{"formula": "Ni(NH3)(H2O)5³⁺ (aq)", "case": "octahedral, spin multiplicity 2", "xc": "B3LYP-D4/C-PCM with no outer waters", "nickel–ammonia bond length [Å]": 1.881, "min. Ni–water bond length [Å]": 1.916, "d_max(Ni–OH2) [Å]": 2.033}